First-principles data

Formula & Space group & Case & Functional & Remark & Result \\
\hline
Ir(111)-(2×2)-O (θ = 1/4, fcc sites) & - & surface O atom (bonded to Ir, and to C of the adsorbate; 0.9 Å above the adsorbate-free surface's top heavy atom) beside reacted hexafluorobutadiene (split into F (on Ir) and C4F5 (on Ir and O)), surface coverage 0.98 nm⁻² & r²SCAN+rVV10 & other products may be lower & bond distance R(O–Ir) 2.14 Å; surface–adsorbate O–C bond length 1.22 Å \\
(101) surface of α-cristobalite SiO$_2$ with a single-silanol density of 4.9 nm⁻² & - & O atom (in C6H19GaHfN3O2; bonded to Ga and Hf) of the adsorbed product of the step Ga-O-H* + Hf(NMe2)4 → Ga-O-Hf(NMe2)3* + HNMe2 (earlier: GaMe3 binds at O-H and loses Me as CH4, then H2O replaces the grafted group's Me with OH, releasing CH4 (twice)), surface coverage 0.61 nm⁻² & r²SCAN+rVV10 & the product may have lower forms & bond distance R(O–Ga) 1.77 Å; bond distance R(O–Hf) 1.92 Å; z − z(top heavy atom of the adsorbate-free surface) 2.1 Å \\
hexagonal molybdenum monophosphide (MoP) & P$\bar{6}$m2 & copper dopant on a molybdenum site, chemical potentials bounded by the elemental phases or spontaneous vacancy formation, competing compounds not considered & PBEsol on r²SCAN geometries & not checked against measurements & defect formation energy of dissolved Cu, Mo-rich chemical potentials, bulk Cu reference 2.46 eV; defect formation energy of dissolved Cu, P-rich chemical potentials, bulk Cu reference 0.94 eV \\
bare Cu(111) & - & N atom (bonded to 2 H and C, and to Cu of the surface; one of 2 alike) of intact adsorbed ethylenediamine, coverage 1.14 per nm² & PBEsol ΔSCF on r²SCAN+rVV10 geometries & not checked against measurements & core-level N 1s binding-energy shift (relative to N bonded to 2 H and C in gaseous ethylenediamine, 1.47 Å from its heavy neighbour, after adding the adsorbate-free surface's work function) -0.19 eV \\
Pca2_1 Hf$_{0.5}$Zr$_{0.5}$O$_2$ (111) slab in vacuum (5 cation layers) & - & 6 H$_2$O adsorbed for every 45 Å² of each face, alternately stacked Hf and Zr planes, polar direction parallel to c & r²SCAN+rVV10 & not checked against measurements; includes the effect of the field from its faces' net charge & slab energy in excess of the bulk crystal and free H$_2$O at 0 K, divided by the total area of both surfaces -0.694 J m-2; formation energy relative to monoclinic P21/c bulk and gas-phase H$_2$O at 0 K -157.9 meV per cation \\
the aqueous equilibrium [Cu(H2O)4]⁺ + C2H4N4 ⇌ [Cu(C2H4N4)(H2O)2]⁺ + 2 H2O & - & ligand, in any protonation state: 3-amino-1,2,4-triazole & LC-ωPBE-D3(BJ)/SMD//B3LYP-D4 with no outer waters & the same calculation in ωB97M-V/SMD missed its lab check; the method's mean absolute error on like measurements is 8.8 log units & log10 of the stability constant at 25 °C 8.7 \\
product complex of the vapor-phase ligand redistribution BBr$_3$ + Zn(C$_2$H$_5$)$_2$ → BBr$_2$CH$_2$CH$_3$ + Zn(C$_2$H$_5$)Br & - & total electron spin 0 & ωB97X-D3(BJ) & - & r_Zn–Br (bond formed during the reaction) 2.57 Å; Mayer bond order (MBO) of the Zn–Br bond created during the reaction 0.46 \\
amorphous gallium zinc oxide with an atomic Ga:Zn ratio of 1:2 & - & O atom (neighbours Ga at 1.86 Å (which has 4 O), Zn at 2.01 Å (4 O), Zn at 2.01 Å (4 O), Zn at 2.18 Å (4 O); 2.73 Å from the defect) at an O vacancy (charge +2; the missing O was bonded to 4 Zn; nearest metals Zn at 2.1 Å, Zn at 2.4 Å, Zn at 2.5 Å, Zn at 2.9 Å and Ga at 3.0 Å) & DFT (r2SCAN) & not checked against measurements; a learned potential made the glass; includes a lasting rearrangement of the glass; without the cell's charged background, about 0.2 eV higher per unit of positive charge; with the core hole its sign may differ & O 1s XPS binding energy shift (initial-state approximation) referenced to the mean of all O sites in the defect-free film 0.29 eV; ΔE$_B$(O 1s, initial state) with respect to the same site in the defect-free cell 0.39 eV \\